With HSE, we obtain for HgRa₃Ge₂O₈ [#164] a theoretical smallest direct gap of 3.46 eV, a theoretical energy gap including spin-orbit interaction of 3.20 eV and a theoretical direct band gap with SOC of 3.41 eV.
With r²SCAN, we obtain for Cd₂Pr [#191] a volume-normalised absorption cross-section of a small spherical particle in water over 400–700 nm of 17 μm²/μm³ and a volume-normalised absorption cross-section of a small spherical particle in water over 700–1350 nm of 5.9 μm²/μm³.
Calculations on ScZrSnC [P-3m1] with r²SCAN yield a formation energy per atom of -0.8 eV/atom.
With r²SCAN, we obtain for Co₅YbP₃ [#62] a theoretical band gap of 0.0 eV.
Calculations on CaSrBaBr₆ [#163] with r2SCAN+rVV10 yield an energy above hull (E_hull) of 64 meV/atom, an E_coh per atom of 4.06 eV/atom and a crystal density of 3.66 g/cm³.
Calculations on Rh2ZnGa [P4/mmm] with r²SCAN yield a modulus of rigidity of 94.6 GPa, a Young's modulus E of 246 GPa, a Poisson coefficient of 0.30, a crystal density of 10.6 g/cm³, a modulus of hydrostatic compression of 206 GPa and a universal elastic anisotropy index of 0.13.
With r²SCAN, we obtain for LiSrAmTeO6 [Pc] an abs(m_spin) on Am (SOC) of 5.30 μB and a net μ_spin (SOC) of 5.84 μB per formula unit.
With r2SCAN+rVV10, we obtain for Ba6Bi2IBr3 [C2/m] a formation energy per atom of -1.7 eV/atom.